First-principles data

| Crystal | Space group | System | Theory | Optical reflectivity at a wavelength of 250 nm [%] | −ε′/ε″ (250 nm) | Perceptual lightness L* | CIELAB red–green component | Color coordinate b* | Chroma in the L*a*b* color space |
|---|---|---|---|---|---|---|---|---|---|
| Bi2Te | P-3m1 | wavelength: 250, thickness: 10 | r2SCAN meta-GGA | 58 | 1.30 | 91 | -1 | 1 | 1 |
| BeAlB | F-43m | wavelength: 250, thickness: 10 | DFT (PBEsol) | 68 | 0.48 | 68 | -2 | -4 | 4 |